Simulation summary

r2SCAN run on Ca2AlSbO6 (No. 14), (0 1 0) surface finished: γ_surf = 1.65 J m⁻²
r2SCAN run on ordered Ga0.25Al0.75As (No. 215), (1 1 0) surface finished: γ_surf = 0.82 J m⁻²
PBEsol run on titanium vanadium carbide (TiVC2) (No. 59), (1 0 2) surface finished: γ_surf = 1.62 J m⁻²
r²SCAN+rVV10 run on Pt4Ge3Sb2Te3 (No. 146), (10-11) surface finished: γ_surf = 1.03 J m⁻²
r2SCAN run on HfGeI6 (No. 146), (0001) surface finished: γ_surf = 0.03 J m⁻²
r2SCAN run on BiGeAsO6 (No. 149), (10-11) surface finished: γ_surf = 0.87 J m⁻²
r2SCAN run on HfNb14O33 (P-4m2), (103) surface finished: γ_surf = 0.97 J m⁻²
r²SCAN+rVV10 run on BeSe (beryllium selenide) (No. 194), (11-20) surface finished: γ_surf = 0.31 J m⁻²